DFT results

When VSi2 (P6222) is measured, the work function is 3.2 eV (298 K). We ran r2SCAN+rVV10//rev-vdW-DF2 on the (11-22) surface of VSi2 (space group P6222) (outer planes as cut: VSi2/Si/VSi/VSi2 at depths of 0.0/1.2/1.3/1.6 Å) (remark: not checked against measurements) and found that its vacuum work function is 4.6 eV.
When Sn on Zn's site next to interstitial H in wurtzite ZnO (space group P63mc) (charge +1, Cs symmetry, local vibrational mode: the 4th highest of 4, mostly of atoms other than the defect's H, in a phonon gap) is calculated with r2SCAN meta-GGA (remark: its lab check passed, but had no case like this), the H→D isotope shift of the defect's harmonic vibrational frequency is -5.9 cm^-1, the harmonic isotopic frequency ratio ω_H/ωD (D substituted for the H atom of the defect) is 1.018 and the Δω_harm (¹⁶O → ¹⁸O at an O site 0.97 Å from the defect H) is -12.4 cm^-1.
We ran HSE06 hybrid DFT on an O vacancy near the interface of amorphous Al2O3 on amorphous InGa3Zn2O8 (1.2 Å into the amorphous Al2O3 from interface 1, at a site bonded to 2 Al + 1 Ga, Fermi level at the VBM of amorphous InGa3Zn2O8, against O2 molecules) (remark: one site in one model; a nearby site is lower; a lower state of another sort isn't counted; includes a wider rearrangement of the stack; not converged with the cell's size; a lower structure may be missing; not checked against measurements) and found that its formation energy of the defect with charge q = +2 is -1.03 eV.
When Zn interstitial in carbon-doped oxide (SiCOH) with CH3:Si = 2:3 (Fermi level at the middle of the band gap) is calculated with r2SCAN meta-GGA (remark: not checked against measurements; the glass is a bond-switching model; no lower charge was tried), the preferred charge state is 0.00 e.
We ran HSE06 + Boltzmann transport with a constant mean free path on Ir2BaB2 (space group I4/mmm) (DFT-r2SCAN optimised crystal structure) (remark: the same calculation in r2SCAN missed its lab check) and found that its ordinary low-field Hall coefficient RH for B ∥ a at 295 K (negative for electrons) is -13.1 ×10⁻¹⁰ m³/C, its ordinary part of the weak-field Hall coefficient at 295 K for H//c (RH < 0 if electron-like) is 14.4 ×10⁻¹⁰ m³/C and its ordinary Hall coefficient R0 in the weak-field limit at 295 K, averaged over directions (negative for electron-like carriers) is -3.92 ×10⁻¹⁰ m³/C.
When Sn adatom on free-standing 1H-WSe2 monolayer with a WSe_3 vacancy cut from the upper face, one W removed with three of its Se neighbours (adsorbed from above) is calculated with r2SCAN+rVV10, the Bader charge on the Sn atom is 0.47 e, the Hirshfeld magnetic moment of Sn is 0.21 μB, the net spin magnetization is 2 μB and the closest Sn–W distance is 2.91 Å.
When gaseous YCl3(AsH3) (name: (arsine)trichloroyttrium) is calculated with ωB97M-V without VV10//ωB97X-D3(BJ) (remark: not checked against measurements), the mean static electronic polarizability ⟨α⟩ is 16.7 Å3.
When the etch step (*Si)3SiCl + HF(g) → (*Si)3SiF + HCl(g) (HF replacing Cl) on (111) surface of silicon with every outermost atom terminated by a single chlorine atom (1.15 nm² surface cell) is calculated with r2SCAN+rVV10, the out-of-plane dipole change per cell at the transition state (relative to the surface before reaction, positive outwards) is 0.08 e Å, the Hirshfeld partial charge on the reacting silicon in the transition state is 0.15 e, the Hirshfeld partial charge on the reacting chlorine in the transition state is -0.05 e, the Hirshfeld partial charge on the reacting fluorine in the transition state is -0.12 e, the Hirshfeld partial charge on the reacting hydrogen in the transition state is 0.10 e and the dipole moment change Δμz per cell (z pointing out of the surface, after minus before the step, any volatile product removed) is -0.04 e Å.
When a nearest-neighbor Mg(Si)–V(C) pair in 4H-SiC (4H polytype, charge -1, spin 1/2, on the hexagonal site of C and the quasi-cubic site of Si, about Cs symmetry, nucleus: C with 4 Si at 1.87 to 1.90 Å, 4.88 Å from the atom with the most spin, mean of 2 alike) is calculated with HSE06 hybrid DFT, the A_iso(¹³C) is 21.3 MHz, the b(¹³C) (where A∥ = a + 2b) is 2.71 MHz, the net unpaired spin inside the atomic Voronoi polyhedron is 0.030 electrons, the site-projected net spin of s character (PAW sphere) is 0.003 electrons and the PAW-sphere p spin population of the atom is 0.013 electrons.
We ran HSE06 hybrid DFT on a nearest-neighbor Al(C)–B(C) pair in C (space group Fd-3m) (most stable configuration of each charge state) and found that its P_min (q = +1, EF at VBM), lowest principal value of the elastic dipole tensor Pij (P > 0 for expansion) is 21.3 eV, its median eigenvalue of Pij for q = +1 and EF = Ev (positive = lattice expansion) is 30.8 eV and its highest elastic dipole principal value for the defect with charge +1, Fermi level at the top of the valence band (expansion positive) is 39.2 eV.
When the elementary step SiI3CH2CHCH2* → CH2CHCH2* + SiI3* on Si-terminated IrSi(011) (b < a < c setting) is calculated with RPBE//rev-vdW-DF2, the Ea,app (from the gas-phase reactant) is 0.89 eV.
We ran DFT (PBEsol) on polar orthorhombic (Pca21) ZrO2 with In on 6.25% of the cation sites and compensating vacancies on 1.56% of the O sites (stress-free, one quasi-random Zr30In2O63 cell, single domain, axis 1 the long one and 3 along the polarization as counted from fluorite) (remark: not checked against measurements) and found that its stiffness tensor element c44 is 76 GPa, its stiffness tensor element c55 is 75 GPa and its stiffness tensor element c66 is 106 GPa.
When MoSi2 (space group I4/mmm) (C11b, tension ∥ [101], all other σij = 0) is calculated with r2SCAN meta-GGA (remark: past the first instability in r2SCAN), the deformation energy ΔE at 12.5% strain in tension is 230.9 meV atom⁻¹, the deformation energy ΔE at 15% strain in tension is 305.5 meV atom⁻¹ and the deformation energy ΔE at 17.5% strain in tension is 379.8 meV atom⁻¹.
We ran rev-vdW-DF2 on Ru(0001) with one Ru atom 2.1 Å below the surface replaced by Br (remark: this method missed its lab check on pure metals) and found that its E_sub (Br from HBr(g) − ½H2(g), Ru to Ru(s)) is 4.34 eV and its energy change on moving the impurity to this site from an equivalent site 4.2 Å below the surface is 0.21 eV.
We ran ωB97M-V//PBE0-D3(BJ) on the gas-phase reaction In(dmae) → In + dmae (dmae: 2-dimethylaminoethoxo) (remark: not checked against measurements; spin-orbit coupling is treated only roughly) and found that its bond dissociation enthalpy, ΔH_298 is 368.2 kJ/mol, its Gibbs free energy change of the reaction at 298 K and 1 bar is 328 kJ/mol, its Gibbs free energy change of the reaction at 500 K and 1 bar is 300 kJ/mol and its Gibbs free energy change of the reaction at 700 K and 1 bar is 271 kJ/mol.
We ran r2SCAN+rVV10//rev-vdW-DF2 on the molybdenum (110) surface with adsorbed NO (surface cell area 1.12 nm²) (remark: lies above a mixture of thinner and denser layers in rev-vdW-DF2) and found that its average E_ads at 16.0 adsorbates/nm², negative for exothermic adsorption is -2.35 eV.
We ran LAK on r2SCAN geometries on a Zn atom (neighbours O at 1.94, 1.95, 2.05, 2.28 and 2.28 Å; nearest metal Zn at 2.76 Å; 4.37 Å from the defect) at an O vacancy (charge +1; the missing O was bonded to 2 Ga and 1 Zn; nearest metals Ga at 1.6 Å, Zn at 2.6 Å, Ga at 2.7 Å, Ga at 3.1 Å and Zn at 3.2 Å) in amorphous Ga-Zn oxide (Ga:Zn = 1:1) (remark: a learned potential made the glass; this form is never the stable one in HSE06) and found that its spin-up minus spin-down s-electron count in the atomic PAW sphere is 0.003 electrons, its atomic p spin population (PAW sphere) is 0.002 electrons and its d-orbital spin population in the atom's PAW sphere is 0.001 electrons.
When the reaction SiClN(CH3)2* → SiN(CH3)2* + Cl* on Si-terminated TiSi(210) (axes b < c < a) is calculated with harmonic transition-state theory on r2SCAN+rVV10//rev-vdW-DF2 (remark: the same calculation in rev-vdW-DF2 missed its lab check on barriers), the log10(k1/s⁻¹), forward step, T = 200 °C is 10.2, the log10(k1/s⁻¹), forward step, T = 300 °C is 10.6, the log10(k1/s⁻¹), forward step, T = 400 °C is 10.9 and the log10 of the backward rate constant in site⁻¹ s⁻¹ at 300 °C and unit coverages is 10.7.
We ran ωB97M-V//ωB97X-D3(BJ) on gaseous Ru(CO)2(PMe3) (name: dicarbonyl(trimethylphosphine)ruthenium) and found that its multiplicity of the most stable spin state is 1.
We ran scalar-relativistic r2SCAN on an isolated Ba⁰–Ba⁰ atom pair (lowest-energy electronic state found) and found that its relative energy E_rel of the second-lowest vs. the lowest electronic configuration found at 0.35 Å is 0.03 eV, its relative energy E_rel of the second-lowest vs. the lowest electronic configuration found at 0.4 Å is 0.15 eV, its relative energy E_rel of the second-lowest vs. the lowest electronic configuration found at 0.45 Å is 0.18 eV, its relative energy E_rel of the second-lowest vs. the lowest electronic configuration found at 0.7 Å is 0.61 eV, its relative energy E_rel of the second-lowest vs. the lowest electronic configuration found at 0.8 Å is 0.36 eV and its relative energy E_rel of the second-lowest vs. the lowest electronic configuration found at 0.9 Å is 0.44 eV.
We ran HSE06-D3(BJ)//r2SCAN+rVV10 with a ωB97M-V cluster correction on the reaction Cl(g) + H* → HCl(g) (abstraction by a radical) at a surface Si atom on Si(110) surface covered with adsorbed hydrogen (1.25 nm² surface cell) (remark: r2SCAN+rVV10 missed its lab check on barriers; no saddle was found) and found that its overall barrier height, largest energy difference between any state and a later, higher one, counting desorption is 0.17 eV.
We ran r2SCAN ΔSCF on r2SCAN+rVV10 geometries on an N atom (in F2N; bonded to 2 F, and to C of the surface) of reacted NF3 (split into CH3F2N (with CH3 from the slab, with no bond to the surface) and F (on Si)) on (101) surface of α-cristobalite SiO2 with Si-CH3 groups at a coverage of 4.9 nm⁻² (coverage 0.61 × 10¹⁴ cm⁻²) (remark: not checked against measurements; other products may be lower; less sure, as electrons probably drifted into a level that the hole pulls down) and found that its ΔBE(N 1s) vs. gas-phase NF3 (reference N bonded to 3 F) is -4.95 eV and its N 1s BE shift due to final-state effects, referenced to N with 3 bonded F neighbors in NF3 vapor is -1.36 eV.
When Cl on the O site of o-Hf0.5Zr0.5O2 sandwiched between TiN(111) electrodes having 5.6 more O per nm² (distance to the outermost electrode plane 1.5 Å, interface 1, neighbours: 2 Hf, 3 Ti, sheet density 6.3×10¹³ cm⁻²) is calculated with r2SCAN meta-GGA (remark: one site in one model; not checked against measurements), the E_form (EF = electrode Fermi level, μ referenced to molecular Cl2 and O2) is 5.41 eV.
When an In atom (with a share of the trapped electrons; neighbours O at 2.11, 2.12 and 2.21 Å; nearest metal Zn at 2.66 Å; 4.05 Å from the defect) at interstitial H (charge -1; as a hydroxyl; nearest metals Zn at 2.5 Å, Zn at 2.6 Å, In at 2.6 Å, In at 2.8 Å and Ga at 2.8 Å) in a-In–Ga–Zn–O with cation ratio In:Ga:Zn = 2:1:1 is calculated with r2SCAN meta-GGA (remark: a learned potential made the glass; metals trap two of the electrons, and in HSE06 such forms are almost never as stable as charge +1; includes a lasting rearrangement of the glass), the change in atomic-sphere s occupancy Δns (same atom, with the defect minus without) is 0.15.
We ran r2SCAN meta-GGA on an O vacancy holding one H in amorphous Ga-Zn oxide (Ga:Zn = 1:5) (Ga–H–Zn bridge in charge state +1, Ga–H 1.60 Å, H–Zn 1.93 Å, min. H···O separation 2.77 Å) (remark: a learned potential made the glass; this method's wavenumbers just missed their lab check) and found that its highest harmonic wavenumber of H is 1696 cm^-1 and its Bader charge on H is -0.42 e.
When interstitial Cr in FeSi-type RuSi (space group P213) is calculated with DD-RSH-CAM (remark: this charge state isn't settled), the distance between Cr and its nearest neighbor Si in the +3 charge state is 2.18 Å and the distance between Cr and its nearest neighbor Si in the +2 charge state is 2.18 Å.
When the gas-phase reaction Ru(C2H5)Cp(CO) + Si(CH3)(OSiH3)3 → Ru(Si(OSiH3)3)(C2H5)(CH3)Cp(CO) (second reactant: a molecular model of a methyl; surface modeled: a low-k organosilicate) is calculated with ωB97X-D3(BJ), the atomic charge of Ru in the first reactant from Hirshfeld population analysis is 0.29 e, the Si–C bond length (reacting bond, second reactant) is 1.84 Å, the Mayer bond order in reactant 2 of the Si–C bond involved in the reaction is 1.22 and the Hirshfeld partial charge on Si at the reaction site of the second reactant is 0.57 e.
When a C(B) center in zinc blende BAs is calculated with r2SCAN with HSE06 band edges (remark: a further charge may be stable; this method missed its lab check), the highest stable charge state is 1 e and the q_min (lowest stable charge state) is 0.00 e.
We ran rev-vdW-DF2//PBE0-D3(BJ) on the gas-phase reaction Al(iPr-amd)I2 → Al(CH3CH(CH3)NC(CH3)NCHCH3)I2 + CH3 (iPr-amd: N,N'-diisopropylacetamidinate) (remark: not checked against measurements) and found that its enthalpy of reaction at 298 K is 305.9 kJ/mol.
When vacancy-mediated migration of Ti in AlRu (space group Pm-3m) (occupying the Al lattice site, associated with a missing Al atom) is calculated with RPBE on r2SCAN geometries (remark: the same calculation in r2SCAN missed its lab check; the vacancy wasn't relaxed in its final electronic state), the extrinsic diffusion activation energy (fixed vacancy concentration) is 3.12 eV.
When BC on Ni-terminated δ-Ni2Si(100), indexed with b < a < c is calculated with r2SCAN+rVV10//rev-vdW-DF2 (remark: the same calculation in rev-vdW-DF2 missed its lab check), the formation energy (gas-phase references: BH3, CH4, H2) is 1.52 eV.
When Ni at the coincidence interface of Cu(111) with bcc Ta(110) (areal solute density 1/0.78 nm⁻², commensurate 14:10 surface cells, θ = 10.2°, ε(Ta) = 3.1%, -2.7%) is calculated with DFT (PBEsol) (remark: the same calculation in r2SCAN missed its lab check; an idealized interface, with no sites tried inside the Ta; the conductor would break within itself first), the Rice-Wang change in work of separation per solute atom, solute on the Cu fracture surface (negative if embrittling) is 0.31 eV.